Calculated properties

## monoclinic (P21/c) ZrO2 with Ti on 12.5% of the cation sites, clamped to the polar phase's (001) plane at 0% biaxial strain, in its own lowest orientation, one quasi-random Zr28Ti4O64 cell
PBEsol results
remark: not checked against measurements
mean static dielectric constant at fixed strain: 23.2
strain-clamped static relative permittivity normal to the film, longest cell axis out of plane and unique twofold axis in plane: 18.3
tr(ε_∞)/3: 5.59
minimum principal static dielectric constant (clamped, constant strain): 17.8
intermediate principal clamped static permittivity ε^S: 25.5
greatest principal value of the static relative permittivity tensor at zero strain change: 26.4

## monoclinic (P21/c) HfO2 with Ti on 6.25% of the cation sites, stress-free, one quasi-random Hf30Ti2O64 cell
r2SCAN results
mean static dielectric constant at fixed strain: 18.9
minimum principal static dielectric constant (clamped, constant strain): 15.2
intermediate principal clamped static permittivity ε^S: 19.6
greatest principal value of the static relative permittivity tensor at zero strain change: 21.9

## HfO2 (polar orthorhombic, No. 29) doped with Al and Nb on 6.25% and 6.25% of the cation sites respectively, (001) film, -2% biaxial strain, one Hf28Al2Nb2O64 SQS
PBEsol results
remark: not checked against measurements
mean static dielectric constant at fixed strain: 21.7
out-of-plane static dielectric constant at fixed strain: 22.6
tr(ε_∞)/3: 5.21
static dielectric constant along the long a axis at fixed strain: 19.3
static dielectric constant along b at fixed strain: 23.2
κ along the polar axis c (static, fixed strain): 22.6

## P42/nmc tetragonal Hf0.5Zr0.5O2, Sc on 12.5% of cation sites, compensating O vacancies on 3.12% of O sites, lattice-matched to the polar phase's (001) plane under -2% biaxial strain, own minimum-energy orientation, cation disorder from a single Hf14Zr14Sc4O62 SQS
PBEsol results
remark: the same calculation in r2SCAN+rVV10 missed its lab check
mean static dielectric constant at fixed strain: 42.0
out-of-plane static permittivity at constant strain, with the four-fold axis perpendicular to the film: 21.1
minimum principal static dielectric constant (clamped, constant strain): 21.1
intermediate principal clamped static permittivity ε^S: 43.4
greatest principal value of the static relative permittivity tensor at zero strain change: 61.6

## P42/nmc ZrO2 with 12.5 cation% Ce layered plane by plane into adjacent cation planes normal to the polar phase's b-axis, unstrained Zr28Ce4O64 supercell
r2SCAN+rVV10 results
remark: this method missed its lab check
mean static dielectric constant at fixed strain: 47.0
minimum principal static dielectric constant (clamped, constant strain): 20.7
intermediate principal clamped static permittivity ε^S: 57.0
greatest principal value of the static relative permittivity tensor at zero strain change: 63.2

## monoclinic Hf0.5Zr0.5O2 (P21/c), lattice-matched to the polar phase's (101) plane under -1% biaxial strain, own minimum-energy orientation, cation disorder from a single Hf16Zr16O64 SQS
r2SCAN+rVV10 results
remark: not checked against measurements; the monoclinic phase is strongly distorted
mean static dielectric constant at fixed strain: 42.9
static permittivity normal to the film (at fixed strain, with its long axis at about 45° to the film's normal, its twofold axis in the film's plane and the normal within its acute angle): 32.0
tr(ε_∞)/3: 4.70
minimum principal static dielectric constant (clamped, constant strain): 16.5
intermediate principal clamped static permittivity ε^S: 27.1
greatest principal value of the static relative permittivity tensor at zero strain change: 85.0

## tetragonal P42/nmc Hf0.5Zr0.5O2 with Sn substituting 37.5% of the cations, zero external stress, random alloy modelled by one Sn12Hf10Zr10O64 SQS
r2SCAN results
remark: the same calculation in r2SCAN+rVV10 missed its lab check; the tetragonal cell is distorted, and is tetragonal only on average; the cell is held, and may deform if free; linear only in small fields
mean static dielectric constant at fixed strain: 46.3
minimum principal static dielectric constant (clamped, constant strain): 15.8
intermediate principal clamped static permittivity ε^S: 45.1
greatest principal value of the static relative permittivity tensor at zero strain change: 78.0

## P21/c Hf0.5Zr0.5O2 with 3.12% of the cations replaced by Ca, charge-balanced by O vacancies at 1.56% site concentration, lattice-matched to the polar phase's (001) plane under 0% biaxial strain, own minimum-energy orientation, cation disorder from a single Zr16Hf15CaO63 SQS
r2SCAN results
remark: not checked against measurements
mean static dielectric constant at fixed strain: 18.8
strain-clamped static relative permittivity normal to the film, longest cell axis out of plane and unique twofold axis in plane: 15.9
tr(ε_∞)/3: 4.66
minimum principal static dielectric constant (clamped, constant strain): 15.5
intermediate principal clamped static permittivity ε^S: 20.3
greatest principal value of the static relative permittivity tensor at zero strain change: 20.5